First-principles data

a free-standing (010) film of 6 cation layers cut from antipolar orthorhombic (Pbca) HfO2, indexed on a 10.0 × 5.2 × 5.0 Å cell, at -1.5% biaxial strain, bare
functional: one-shot HSE06 on r²SCAN+rVV10 orbitals and geometries
remark: not checked against measurements; the k-mesh can miss a band edge
χ (bulk CBM, two-surface average): 3.01 eV

polar o-phase (Pca21) Hf0.5Zr0.5O2 (001) film with 2 layers of metal ions and vacuum on both sides, polar axis along c, alternating Hf and Zr planes, 2 H2O adsorbed per 26 Å² surface cell on each side
functional: HSE06 on r²SCAN+rVV10 geometries
remark: not checked against measurements; it may have no barrier to the lower form; sensitive to the arrangement of H; only metastable; the k-mesh can miss a band edge
EA (bulk band edge, positive polar face): 0.57 eV
electron affinity of the P− face measured from the bulk EC: 0.94 eV

polar o-phase (Pca21) ZrO2 (010) film with 8 layers of metal ions and vacuum on both sides, polarization along c, H2O adsorbed on both sides, 2 per side per 27 Å² surface cell
functional: one-shot HSE06 on r²SCAN+rVV10 orbitals and geometries
remark: not checked against measurements; sensitive to the arrangement of H; the k-mesh can miss a band edge
χ (bulk CBM, two-surface average): 2.33 eV